First-principles data

Crystal; Space group; System; Method; Free-carrier plasma energy [eV]; experiment
rock-salt scandium monoselenide; Fm-3m; -; r2SCAN, from the optical spectrum; 6.01; -
Zn3Sr2Ge; Pmm2; wavelength: 1000, thickness: 10; r2SCAN, from the optical spectrum; 4.07; -
Ni13Co3; Im-3m; -; r2SCAN+rVV10, from the optical spectrum; 6.44; -
ZrHf3BN3; Pm-3m; -; r2SCAN, from the optical spectrum; 5.67; -
titanium diantimonide (TiSb2); I4/mcm; -; r2SCAN, from the optical spectrum; 1.64; -
Th2Rh2Hg; P4/mbm; -; r2SCAN, from the optical spectrum; 3.91; -
Lu5Ge3; P63/mcm; -; r2SCAN, from the optical spectrum; 2.06; -
Sm3Hg8; R-3m; -; r2SCAN+rVV10, from the optical spectrum; 3.51; -
Sc3Pt2In3; P-62m; -; r2SCAN, from the optical spectrum; 4.22; -
YSi2; Cmmm; -; r2SCAN, from the optical spectrum; 3.45; -
Ag2BiCuSe4; I-4; wavelength: 633, thickness: 10; PBEsol, from the optical spectrum; 2.48; -
211 MAX phase AlTi2C; -; -; r2SCAN, from the optical spectrum; 3.96; -
BiIn2Te; R-3m; -; r2SCAN+rVV10, from the optical spectrum; 6.00; -
NiMo12Si3; Fm-3; -; r2SCAN, from the optical spectrum; 3.18; -
SnBa4Sb; I41/amd; -; r2SCAN, from the optical spectrum; 1.86; -
In3Te2; R-3m; -; r2SCAN, from the optical spectrum; 4.45; -
Zn3Cu2Zr; P6/mmm; -; r2SCAN+rVV10, from the optical spectrum; 4.59; -
InZr; P4/mmm; wavelength: 930, thickness: 10; r2SCAN, from the optical spectrum; 5.05; -
YCu2Ge2; I4/mmm; -; r2SCAN+rVV10, from the optical spectrum; 4.80; -
Sc4GeS2; Cmcm; -; r2SCAN+rVV10, from the optical spectrum; 2.43; -
alpha-aluminium; -; -; r2SCAN, from the optical spectrum; 12.37; plasma energy = 15.2 eV (from fit of measured dielectric function to free-electron model, optical)
Hf5Si3N; P63/mcm; -; r2SCAN, from the optical spectrum; 2.85; -
Ta3AlC2; P63/mmc; -; r2SCAN, from the optical spectrum; 1.79; -
AlMgY3; Cmcm; -; r2SCAN, from the optical spectrum; 1.53; -